Simulation summary

crystal; symmetry; theory; calculated smallest direct gap [eV]
Zn4TeSe2S; P-42m, No. 111; HSE06; 1.848